When the elementary step CH3NCCH* + O* → CH2NCCH* + OH* on Ru(10-11) is calculated with r²SCAN+rVV10//rev-vdW-DF2 (remark: the same calculation in rev-vdW-DF2 missed its lab check), the activation barrier from the separately adsorbed reactants is 1.74 eV.
We ran RPBE//rev-vdW-DF2 on the reaction Mo(acac)* + O* → Mo(CH3C(O)CHC(CH2)O)* + OH* on Mo(321) (acac: acetylacetonate) (remark: the barrier may be too low, as DFT didn't follow the whole path) and found that its activation barrier from the separately adsorbed reactants is 1.08 eV.